Computed values

polar orthorhombic (Pca21) Hf0.5Zr0.5O2 with Gd on 12.5% of the cation sites and Ta on 12.5% of the cation sites, stress-free, one quasi-random Hf12Zr12Gd4Ta4O64 cell, uniform polarization reversal through the tetragonal structure by r2SCAN+rVV10 (remark: not checked against measurements) => polarization switching barrier 36.6 meV per formula unit, energy offset of the reversed-polarization state from the starting state, without dopant migration -4.6 meV per formula unit, switched charge density along c divided by two (Ps) 52.5 μC/cm2
silicon dangling bond with two N neighbors and one O neighbor, near the interface between Si(001) and Si₄O₅N₂, 1.9 Å into the amorphous Si4O5N2 from interface 1, total charge 0, reaction: Si• + H2O → Si-OH + H by hybrid DFT (HSE06) (remark: one path at one site in one model; an end point may not be fully relaxed; more than one step, with one saddle converged; not checked against measurements) => backward barrier 0.70 eV
a-TiO₂ slab with 4.1 surface OH per nm², reaction MoO2(acac)2 → MoO2(acac)* + acac* (MoO2(acac)2 = bis(acetylacetonato)dioxomolybdenum), 1.46 nm² periodic slab model by r2SCAN+rVV10 (remark: this method missed its lab check on barriers; a higher saddle may lie on the way; a lower, reacted state exists; an unconfirmed saddle; one patch of a glass that a learned potential made) => activation energy Ea referenced to the adsorbed state 0.73 eV
clean Cu(111), reaction [C6H6N]* + Hf(OtBu)4 → OtBu* + [C6H6N]Hf(OtBu)3 (Hf(OtBu)4 = tetrakis(tert-butoxo)hafnium) at a full inhibitor layer of aniline (bound by aniline → C6H6N* + ½ H2; 5.4 per nm²), A = 1.48 nm², P = 10 Pa by transition-state theory on r2SCAN+rVV10 (remark: not checked against measurements; a surface atom is drawn up, over an unknown barrier; an inhibitor lifts off the surface, over an unknown barrier; an unconfirmed saddle; with estimated vibrations) => Arrhenius Ea of the reaction from the adsorbed state at 250 °C 2.50 eV, log₁₀ of the Arrhenius prefactor for the surface reaction starting from the adsorbed state, in s⁻¹, at 250 °C 11.6, log10 of the first-order rate constant for reaction of the adsorbed species, in s⁻¹, at 250 °C -12.5, log10 of the back-reaction rate constant in s⁻¹ at 250 °C 8.5, lg of the reactive collision probability at the surface at 250 °C -28.5
reaction 3 Ir(acac)(CO)2(g) + 10 SiH3Cl(g) → Ir3Si5(s) + 3 CH3C(O)CHCCH2(g) + 5 SiCl2(g) + 3/2 CO2(g) + 9/2 CO(g) + 15 H2(g) + 3/2 H2O(g), acac: acetylacetonate by optB88-vdW//rev-vdW-DF2 (remark: this method missed its lab check, putting depositions too far uphill) => electronic reaction energy ΔEr 9.59 eV, reaction free energy at 200 °C with each gas at 1 bar -2.74 eV, reaction free energy at 300 °C with each gas at 1 bar -5.02 eV, reaction free energy at 400 °C with each gas at 1 bar -7.31 eV
Al₄W [Cm] by rev-vdW-DF2 => maximum phonon frequency without LO-TO splitting 427 cm^-1, zero-point vibrational energy 0.044 eV per atom, molar vibrational entropy at 298 K (per mole of formula units) 128.1 J/(mol K)
ligand-exchange intermediate for HfI₄(g) + AlH₃(g) → HfHI₃(g) + AlH₂I(g), singlet spin state, old bonds retained alongside the new by PBE0-D3(BJ)//ωB97X-D3(BJ) (remark: not checked against measurements) => ΔH_298 with respect to the isolated reactants -120.7 kJ mol⁻¹
diamond cubic Si [Fd-3m], Al on Si's site next to a vacancy of Si, charge -1, spin 1, about D3d symmetry, nucleus: Al with 6 Si at 2.74 to 2.76 Å, part of the defect, 2.74 Å from the atom with the most spin by PBEsol on HSE06 geometries (remark: the ground state is unsure) => ²⁷Al nuclear quadrupole coupling constant (NQCC) 1.89 MHz, net spin within the atom's Voronoi cell 0.059 electrons
ZnGaInO₄ [P2/m], aluminum–fluorine defect pair (Al_Ga–Fᵢ), Ga and Zn ordered in rows, charge 0, spin 1/2, about C1 symmetry, nucleus: Ga with 4 O at 1.83 to 1.87 Å, 1.83 Å from the atom with the most spin by hybrid DFT (HSE06) (remark: the isotropic part lacks core polarization) => ⁶⁹Ga principal hyperfine coupling constant (smallest in magnitude) -84.1 MHz, intermediate-magnitude principal value of the ⁶⁹Ga hyperfine tensor -86.4 MHz, principal value of A(⁶⁹Ga) with the greatest magnitude -88.9 MHz
AlN, beryllium–vacancy defect pair (Be_Al–V_Al), total spin moment of 0 μB in the 0 charge state and 1 μB in the -1 charge state by DFT (r2SCAN) (remark: the spin is unsure; may be a broken-symmetry spin state; such energies were too low in their lab check) => vertical photoluminescence energy for electron capture at charge 0 3.56 eV, vertical photoionization energy for electron emission from charge state -1 4.47 eV, vertical emission energy for radiative hole capture at charge state -1 0.44 eV, E_opt (vertical), hole photoionization to the valence band from charge 0 1.35 eV
InP by PBEsol (partly with r2SCAN force constants) + Boltzmann transport (3- and 4-phonon scattering) (remark: only informally compared with measurements) => lattice thermal conductivity at 300 K without isotope scattering 51.7 W/(m·K)
α-cristobalite SiO2(101) with 4.9 single silanols per nm², reaction O-Hf(OMe)3* → O-HfH(OMe)2* + H2C=O (β-hydride elimination; following O-H* + Hf(OMe)4 → O-Hf(OMe)3* + MeOH; the grafted Hf is bonded to one O and one OH of the surface), 1.63 nm² cell by HSE06-D3(BJ)//r2SCAN+rVV10 (remark: not checked against measurements) => energy change of reaction, final state = separated products 3.07 eV, E_rxn, adsorbed final state, no desorption 2.43 eV, E_des (product) 0.63 eV